First-principles data

DFT-PBEsol gives LiAu4Sn in F-43m a formation energy per atom of -0.17 eV atom⁻¹.
r2SCAN+SOC predicts that orthorhombic Sn₂GeSi₅ in Imm2, orthorhombic has a formation energy per atom of 0.14 eV atom⁻¹.
PET-OMat-S (machine-learned potential) gives rhombohedral Al₃Pd₄La in R3̄m, rhombohedral a formation energy per atom of -0.87 eV atom⁻¹.
DFT-PBEsol predicts that orthorhombic AlGaIn₂Sb₄ in Amm2, orthorhombic has a formation energy per atom of -0.08 eV atom⁻¹.
BLYP gives rhombohedral Al₄CuCo₂Ni in R3̄m, rhombohedral (remark: doubtful: it includes the strain energy of another functional's geometry) a formation energy per atom of -0.46 eV atom⁻¹.
DFT (LDA) predicts that monoclinic SnY₄GeSe₂ in P2/m, monoclinic has a formation energy per atom of -1.42 eV atom⁻¹.
SevenNet-0 (machine-learned potential) gives Mn4CoNi7Al4 in P-43m a formation energy per atom of -0.43 eV atom⁻¹.
DFT-r2SCAN gives tetragonal Ni₆TiP in P4/mmm, tetragonal a formation energy per atom of -0.35 eV atom⁻¹.
DFT-PBEsol gives MgSn5S6 in C2/m a formation energy per atom of -0.60 eV atom⁻¹.
DFT-r2SCAN gives RbLi3Ta4O12 in Im-3 a formation energy per atom of -2.90 eV atom⁻¹.
mBEEF predicts that rhombohedral Cd₇Se₃Te₄ in R3m, rhombohedral (remark: doubtful: it includes the strain energy of another functional's geometry) has a formation energy per atom of -0.60 eV atom⁻¹.
rVV10 predicts that rhombohedral SnHgSeTe in R3m, rhombohedral has a formation energy per atom of -0.20 eV atom⁻¹.
PET-OMat-S (machine-learned potential) gives orthorhombic PbPtCoU₂ in Pmc2₁, orthorhombic a formation energy per atom of -0.25 eV atom⁻¹.
PET-OMat-S (machine-learned potential) gives Hf2Zr5C3N4 in R3m a formation energy per atom of -1.48 eV atom⁻¹.
DFT-HSE06 predicts that rhombohedral ZrNa₂SO₆ in R3̄, rhombohedral has a formation energy per atom of -1.96 eV atom⁻¹.
MACE-MPA-0 (machine-learned potential) gives rhombohedral Mg₈SeTe₇ in R3m, rhombohedral a formation energy per atom of -0.94 eV atom⁻¹.
PET-OMat-S (machine-learned potential) predicts that tetragonal Al₄CuIr₃La₂ in P4̄m2, tetragonal has a formation energy per atom of -0.75 eV atom⁻¹.
DFT-r2SCAN gives TiVS3Se in Pm (remark: doubtful: it includes the strain energy of another functional's geometry) a formation energy per atom of -1.21 eV atom⁻¹.
DFT-PBEsol gives tetragonal AuRhNb in I4mm, tetragonal a formation energy per atom of -0.33 eV atom⁻¹.
r2SCAN+D3(BJ) predicts that trigonal ZrHf₄SSe₉ in P3m1, trigonal has a formation energy per atom of -1.59 eV atom⁻¹.
DFT-PBEsol predicts that monoclinic TiMnScSi₂ in C2/m, monoclinic has a formation energy per atom of -0.69 eV atom⁻¹.
PET-MAD-S 1.6 (machine-learned potential) gives rhombohedral CuLu₅Se₆S₂ in R3m, rhombohedral a formation energy per atom of -1.87 eV atom⁻¹.
SevenNet-l3i5+D3(BJ) (machine-learned potential) predicts that orthorhombic C₁₆H₈S₃ in P2₁2₁2₁, orthorhombic has a formation energy per atom of 0.03 eV atom⁻¹.
DFT-HSE06 gives rhombohedral SnBaO₃ in R3̄m, rhombohedral a formation energy per atom of -2.15 eV atom⁻¹.
In experiments on Pt2Si (I4/mmm), the formation enthalpy is -213 kJ/mol, or -0.737 eV/atom (298 K). r2SCAN-L predicts that α-Pt₂Si has a formation energy per atom of -0.64 eV atom⁻¹.
DFT-PBEsol predicts that monoclinic HfSi₃Se₈ in C2/m, monoclinic has a formation energy per atom of -0.38 eV atom⁻¹.
vdW-DF-cx predicts that cubic Rh₆Hf₂C in Fm3̄m, cubic (remark: doubtful: it includes the strain energy of another functional's geometry) has a formation energy per atom of -0.74 eV atom⁻¹.
TPSS predicts that cubic In₄Ir in Im3̄m, cubic has a formation energy per atom of 0.05 eV atom⁻¹.
DFT (LDA) gives monoclinic Zn₂SrK₂S₄ in C2/m, monoclinic (remark: doubtful: it includes the strain energy of another functional's geometry) a formation energy per atom of -1.34 eV atom⁻¹.
DFT-PBEsol predicts that CdHgZn2Te4 in Pm has a formation energy per atom of -0.30 eV atom⁻¹.
MACE-MPA-0 (machine-learned potential) predicts that trigonal CaBa₃Ge₂O₉ in P3̄m1, trigonal has a formation energy per atom of -2.30 eV atom⁻¹.
PET-OMAD-S (machine-learned potential) gives trigonal BaGe₂ in P3̄m1, trigonal a formation energy per atom of -0.55 eV atom⁻¹.